Calculated properties

DFT-r2SCAN gives tetragonal Pt8Sn (space group #139) a mass density of 19.68 g cm⁻³, an average nearest-neighbour interatomic distance of 2.804 Å, a unit cell dimension a of 8.421 Å, a unit cell dimension c of 3.995 Å and an average distance from Pt to its 12 nearest neighbors of 2.813 Å.